* BaCo2P2 (space group I4/mmm): r2SCAN+rVV10 (remark: the magnetic order is undecided) maximum local magnetic moment 0.53 μ_B, net magnetization 0.13 T, magnitude of the spin polarisation of the Fermi-level density of states 40 %, ferromagnetic stabilization energy relative to the lowest competing magnetic order 1 meV per magnetic atom
* silver selenate (space group P31m): rev-vdW-DF2 formation energy per atom -0.3 eV/atom; vs observed: Ag2SeO4 (Fddd): formation enthalpy -396 kJ/mol (298.15 K)
* MgHfH4 (space group R-3m): r2SCAN average volume per atom 9 A^3/atom
* PbSb2O6-type calcium metaantimonate: r2SCAN+rVV10 electron band mass 0.42 m0
* Pt2Pb (space group I-42d): r2SCAN+rVV10 formation energy per atom -0.2 eV/atom
* K2TiS3 (space group Cmcm): r2SCAN+rVV10 average volume per atom 26 A^3/atom
* CsGaGe5AsTe (space group Amm2): r2SCAN density 5.16 g cm⁻³, cohesive energy per atom 3.34 eV/atom, density of states at the Fermi energy 0.186 per eV per atom
* Zn2PoO3Br2 (space group Pccn): r2SCAN+rVV10 magnetization M 0.0 Bohr magnetons per atom